Simulation summary

Compound	Symmetry	Functional	Remark	net magnetization [μ_B/atom]
lanthanum oxide iodide (LaOI)	No. 129	r²SCAN+D4	-	0.00
rock-salt potassium iodide	-	r²SCAN+U	-	0.00
MnSO3	R-3	r²SCAN+U	-	0.00
TaZnO3F	No. 4	r²SCAN+rVV10	-	0.00
Cd2HgO3	No. 12	r2SCAN	-	0.00
AlScMg2O5	No. 186	PBE	-	0.00
Sn2AsSe	No. 123	PBE	-	0.00
Zn3NiYLa	No. 8	PBE	-	0.00
barium holmium tantalate (Ba2HoTaO6)	No. 87	HSE06	4f moments left out	0.00
CsCl-type BePd	-	PBE	-	0.00
RuMn4B2P	No. 140	r2SCAN	-	1.43
potassium lithium yttrium fluoride (KLiYF5)	No. 14	r2SCAN	-	0.00
SnTl2Sb2Se6	No. 147	r²SCAN+rVV10	-	0.00
AlNaTe2	No. 33	HSE06	-	0.00
VPS3	P-31m	r²SCAN+rVV10	-	0.00
SnEu2Sb2H2	No. 115	PBE	-	1.94
La8Ni2Sb5	P1	r2SCAN	-	0.00
Mg5FeGe3	C2/m	r2SCAN	-	0.00
Ti2CS	No. 194	PBE	-	0.00
RuLaGe3	No. 107	r2SCAN	-	0.00
TiNb2GaC2	P63/mmc	r2SCAN	-	0.00
TiPdF8	No. 5	r²SCAN+rVV10	-	0.00
CrNiRbF6	No. 216	r2SCAN	-	0.56
CuBiS2	No. 62	r²SCAN+D3	-	0.00
Cu2TiTe3	C2/m	PBE	-	0.00
LiSrAs	P-6m2	r2SCAN	-	0.00
W3BP2	No. 43	PBE	-	0.00
trisodium trithioarsenite (Na3AsS3)	No. 161	r²SCAN+rVV10	-	0.00
Mn7O12	No. 12	r²SCAN+U	-	0.00
TcFe2O3Cl4	No. 71	r²SCAN+U+rVV10	the magnetic order is undecided	0.06
SmReB2	Pnma	r2SCAN	4f moments left out	0.00
sodium rhenate(VII) (NaReO4)	No. 141	optB86b-vdW	-	0.00